Computed values

Task: estimate the r2SCAN+D3(BJ) result for MgSn2O3 (C2/m) (-1% biaxial strain in the (001) plane).
Answer: CBM effective mass 0.63 m_0

Q: What does r²SCAN give for CuGaSi2O6 (R3) (+1% biaxial strain in the (0001) plane)?
A: The computed E_gap is 0.62 eV.

Q: What does r²SCAN give for GaTeS (P21/c)?
A: The calculated density is 5.125 g/cm3, the average nearest-neighbor distance ⟨d_NN⟩ is 2.431 Å, the unit cell dimension a is 6.769 Å, the cell length b is 5.706 Å, the β angle of the conventional unit cell is 91.28 degrees and the mean distance between the gallium site and the 5 closest atoms is 2.602 Å.

Task: estimate the r2SCAN+D3(BJ)-ATM+SOC result for C4 S5 Se1 (Pc) (at 2 gigapascals).
Answer: computed E_gap 0.84 eV

Q: What does r²SCAN give for As1 Fe3 (Pm-3m)?
A: The net magnetic moment μ is 2.14 μ_B/atom.

Task: estimate the HSE12 result for LaRu2Zn2C (P4/mmm).
Answer: lowest Γ-point phonon frequency excluding acoustic modes (imaginary reported as negative) 110.8 1/cm

Task: estimate the r2SCAN+rVV10 result for B1 Ga1 P2 (Aem2).
Answer: formation enthalpy 0.03 eV/atom

Task: estimate the PET-OMAD-S (machine-learned potential) result for Ga3Al3P4N2 (P3m1).
Answer: elastic tensor component C44 41.79 GPa, polycrystalline Poisson's ratio ν (Hill average) 0.293, empirically predicted hardness H_V 7.285 GPa, longitudinal wave speed c_L in a polycrystal 6.726 km/s, S-wave velocity of the polycrystalline material 3.637 km/s and Debye temperature from elastic wave velocities 472.1 K